Computed values

Mg-Ta co-doped h-BN-like AlN (25% Mg, 12.5% Ta of cation sites), constrained to be planar, on a wurtzite-phase (0001) template at +1% epitaxial strain, single quasirandom Al30Mg12Ta6N48 supercell by r²SCAN+rVV10 (remark: not checked against measurements) → energy difference from the wurtzite film, E − E_film(wurtzite) 161.3 meV per formula unit
layered hexagonal (held flat) GaN, clamped to the wurtzite phase's (0001) plane at -3% biaxial strain by DFT-LDA (remark: not checked against measurements) → energy difference from the wurtzite film, E − E_film(wurtzite) 717.5 meV per formula unit